Ag2 Al1 As1 Se4 (I-4); r2SCAN+rVV10; mean Bader charge on silver atoms 0.34 e; mean Bader charge on aluminum atoms 2.21 e; mean Bader charge on arsenic atoms 0.65 e; mean Bader charge on selenium atoms -0.88 e
C8H12S2 (Cmce); r2SCAN+rVV10; mean Bader charge on carbon atoms -0.07 e; mean Bader charge on hydrogen atoms 0.05 e; mean Bader charge on sulfur atoms -0.04 e